Simulation summary

Formula  Symmetry  Case  Functional  Remark  ρ(300 K) [μΩ cm]  experimental value
Heusler AuAgZn2  -  keeping the ScAgZn2 lattice  DFT (PBEsol)  -  9.8  -
Mg2V4CN  P-3m1  -  DFT (r2SCAN)  -  47.1  -
LaYGaAl  F-43m  -  DFT (r2SCAN)  -  26.9  -
BaAuAl6  P4/mmm  -  DFT (r2SCAN)  -  16.4  -
Mg4CuAg2  R-3m  -  DFT (PBEsol)  -  6.5  -
Ti3C2Ge  P6_3/mmc  (0001) in-plane biaxial strain of +1.6%  DFT (PBEsol)  -  15.9  unstrained Ti3C2Ge (312 MAX phase, P63/mmc): resistivity 28 μΩ cm (300 K)
ZnZrRuRh  F-43m  -  DFT (r2SCAN)  -  16.5  -
Ta3ZrVN5  P3m1  -  DFT (r2SCAN)  -  30.2  -
SrZn2Al2  P4/mmm  -  DFT (r2SCAN)  -  11.4  -
HfNb2Mo3  P4/mmm  -  DFT (PBEsol)  -  11.1  -
TaHf2Mo3Al2  C2  -  DFT (PBEsol)  doubtful  209.1  -
HfNbCSn  P-6m2  keeping the VNbCSn lattice  DFT (PBEsol)  -  26.2  -
HfZn  P4/mmm  on the lattice of TiZn  DFT (PBEsol)  -  12.4  -
TaWNb2C4  P3m1  -  DFT (r2SCAN)  -  68.1  -
ZrHfRu2  Fm-3m  keeping the ZrNbRu2 lattice  DFT (r2SCAN)  -  6.0  -
Sc2SbS  R3m  -  DFT (r2SCAN)  -  91.4  -